Simulation summary

crystal; system; method; remark; result
ZrO₂ in the polar orthorhombic phase (space group Pca2_1, No. 29) with uncompensated V_O on 3.12% of O sites; (111)-oriented film, 0% biaxial strain, Zr₃₂O₆₂ supercell; GGA-PBEsol; not checked against measurements; "εr^S (static, mean) 26.2; clamped out-of-plane dielectric constant of the film (static) 26.5; tr(ε∞)/3 6.09; clamped static relative permittivity along a (long axis) 23.1; b-axis static k value at fixed strain 28.4; static relative permittivity εr along the polar c-axis at constant strain 27.0"
Sc-doped tetragonal (P42/nmc) HfO₂ with Sc on 12.5% of cation sites and compensating vacancies on 3.12% of O sites; Hf₂₈Sc₄O₆₂ SQS supercell, one configuration, matched to the polar phase's (111) plane at 0% biaxial strain, own lowest-energy orientation; r2SCAN+rVV10; "this method missed its lab check; the tetragonal cell is distorted, and is tetragonal only on average"; "εr^S (static, mean) 30.8; out-of-plane static permittivity at fixed strain, fourfold axis about 55° from the film normal 27.6; lowest principal clamped static permittivity ε^S 19.7; intermediate principal static dielectric constant at constant strain 32.2; maximum principal static dielectric constant, strain-clamped 40.4"
monoclinic (P21/c) Hf0.5Zr0.5O2 with Gd on 6.25% of the cation sites and Ta on 6.25% of the cation sites; stress-free, one quasi-random Hf14Zr14Gd2Ta2O64 cell; HSE; -; "εr^S (static, mean) 18.9; lowest principal clamped static permittivity ε^S 15.7; intermediate principal static dielectric constant at constant strain 19.5; maximum principal static dielectric constant, strain-clamped 21.3"
Sc-doped m-Hf₀.₇₅Zr₀.₂₅O₂ (P21/c), 6.25 cat% Sc, with 1.56% compensating O vacancies; relaxed lattice parameters and positions (zero stress), one Hf₂₃Zr₇Sc₂O₆₃ SQS, no configurational averaging; GGA-PBEsol; -; "εr^S (static, mean) 18.5; lowest principal clamped static permittivity ε^S 15.5; intermediate principal static dielectric constant at constant strain 19.2; maximum principal static dielectric constant, strain-clamped 20.9"
Te-substituted HfO₂ with the tetragonal P42/nmc structure and an Te cation fraction of 6.25%; relaxed lattice parameters and positions (zero stress), one Hf₃₀Te₂O₆₄ SQS, no configurational averaging; r²SCAN; "the same calculation in r2SCAN+rVV10 missed its lab check; the tetragonal cell is distorted, and is tetragonal only on average"; "εr^S (static, mean) 36.8; lowest principal clamped static permittivity ε^S 21.9; intermediate principal static dielectric constant at constant strain 38.8; maximum principal static dielectric constant, strain-clamped 49.9"
chromium-doped ZrO₂ in the polar Pca2_1 phase, Cr on 6.25% of cation sites with compensating V_O on 1.56% of O sites; relaxed lattice parameters and positions (zero stress), one Zr₃₀Cr₂O₆₃ SQS, no configurational averaging; r2SCAN+rVV10; -; "εr^S (static, mean) 24.4; clamped static relative permittivity along a (long axis) 20.8; b-axis static k value at fixed strain 25.7; static relative permittivity εr along the polar c-axis at constant strain 26.7"
Sb-doped m-ZrO₂ (P21/c), 6.25 cat% Sb, with 1.56% compensating O vacancies; relaxed lattice parameters and positions (zero stress), one Zr₃₀Sb₂O₆₃ SQS, no configurational averaging; GGA-PBEsol; -; "εr^S (static, mean) 21.8; lowest principal clamped static permittivity ε^S 18.5; intermediate principal static dielectric constant at constant strain 22.8; maximum principal static dielectric constant, strain-clamped 24.1"
anatase polymorph of TiO₂ with 1 O-site vacancy and substitution of 1 Ti by Pb per 16 formula units; lowest arrangement found, stress-free, space group Pm, the ideal anatase cell's axes a ≤ b, single domain at 0 K and fixed strain; DFT-LDA; "the same calculation in r2SCAN+rVV10 missed its lab check; functionals disagree over twofold along one direction"; "mean static dielectric constant ε0 46.5; static dielectric constant ε0 in the a direction 41.8; b-axis static dielectric constant 71.7; total (ionic + electronic) dielectric constant in the c direction 26.1"
tetragonal polymorph of HfO₂ (P42/nmc) with 6.25% of its cation sites taken by Al and 6.25% by Ta; Hf₂₈Al₂Ta₂O₆₄ SQS supercell, one configuration, matched to the polar phase's (001) plane at 0% biaxial strain, own lowest-energy orientation; GGA-PBEsol; "the same calculation in r2SCAN+rVV10 missed its lab check; the tetragonal cell is distorted, and is tetragonal only on average"; "εr^S (static, mean) 24.1; ε⊥ at constant strain (4-fold axis in-plane) 28.8; lowest principal clamped static permittivity ε^S 17.1; intermediate principal static dielectric constant at constant strain 26.3; maximum principal static dielectric constant, strain-clamped 29.0"
Gd,Sc-codoped t-ZrO₂ (P42/nmc) with 6.25% Gd and 6.25% Sc on the cation sublattice and 3.12% of O sites vacant for charge compensation; relaxed lattice parameters and positions (zero stress), one Zr₂₈Gd₂Sc₂O₆₂ SQS, no configurational averaging; DFT-LDA; the same calculation in r2SCAN+rVV10 missed its lab check; "εr^S (static, mean) 33.7; lowest principal clamped static permittivity ε^S 26.5; intermediate principal static dielectric constant at constant strain 32.4; maximum principal static dielectric constant, strain-clamped 42.1"
polar o-Hf₀.₅Zr₀.₅O₂ with 9.38% of the cations replaced by Ge; relaxed lattice parameters and positions (zero stress), one Zr₁₅Hf₁₄Ge₃O₆₄ SQS, no configurational averaging; HSE; the polar phase is strongly distorted; "εr^S (static, mean) 27.9; clamped static relative permittivity along a (long axis) 19.3; b-axis static k value at fixed strain 31.2; static relative permittivity εr along the polar c-axis at constant strain 33.3"
Te-substituted ZrO₂ with the tetragonal P42/nmc structure and an Te cation fraction of 6.25%; relaxed lattice parameters and positions (zero stress), one Zr₃₀Te₂O₆₄ SQS, no configurational averaging; r²SCAN; the same calculation in r2SCAN+rVV10 missed its lab check; "εr^S (static, mean) 63.7; lowest principal clamped static permittivity ε^S 19.7; intermediate principal static dielectric constant at constant strain 79.1; maximum principal static dielectric constant, strain-clamped 92.4"
monoclinic (P21/c) Hf0.5Zr0.5O2 with Y on 6.25% of the cation sites, Sc on 6.25% of the cation sites and compensating vacancies on 3.12% of the O sites; stress-free, one quasi-random Hf14Zr14Y2Sc2O62 cell; HSE; -; "εr^S (static, mean) 17.6; lowest principal clamped static permittivity ε^S 15.2; intermediate principal static dielectric constant at constant strain 18.1; maximum principal static dielectric constant, strain-clamped 19.7"
polar orthorhombic (Pca21) HfO2 with La on 6.25% of the cation sites, Gd on 6.25% of the cation sites and compensating vacancies on 3.12% of the O sites; stress-free, one quasi-random Hf28La2Gd2O62 cell; HSE; the polar phase is strongly distorted; "εr^S (static, mean) 23.1; clamped static relative permittivity along a (long axis) 19.6; b-axis static k value at fixed strain 23.6; static relative permittivity εr along the polar c-axis at constant strain 26.0"
polar orthorhombic (Pca21) Hf0.5Zr0.5O2 with Ge on 18.8% of the cation sites; stress-free, one quasi-random Hf13Zr13Ge6O64 cell; r2SCAN+rVV10; "the polar phase is strongly distorted; the cell is held, and may deform if free"; "εr^S (static, mean) 30.9; clamped static relative permittivity along a (long axis) 19.9; b-axis static k value at fixed strain 36.6; static relative permittivity εr along the polar c-axis at constant strain 36.1"
monoclinic HfO₂ (P21/c) containing Mo substituents at 12.5% of cation sites, with charge neutrality kept by cation vacancies at 6.25% of cation sites; relaxed lattice parameters and positions (zero stress), one Hf₂₆Mo₄O₆₄ SQS, no configurational averaging; DFT-LDA; -; "εr^S (static, mean) 19.3; lowest principal clamped static permittivity ε^S 16.0; intermediate principal static dielectric constant at constant strain 20.6; maximum principal static dielectric constant, strain-clamped 21.3"